Formula & Space group & experiment & Method & Result \\
\hline
trigonal Hg3SiS2F6 & #164 & - & GW (G0W0 from r2SCAN) & computed band gap 5.16 eV \\
monoclinic LaInS3 & #11 & LaInS3 (orthorhombic, Pbam): density 4.65 g/cm³ (directly measured density) & r2SCAN meta-GGA & shear modulus 30.5 GPa; Young's modulus 79.9 GPa; Poisson ratio 0.31; density 4.85 g/cm³; hydrostatic bulk modulus 67.2 GPa; universal anisotropy index 0.42 \\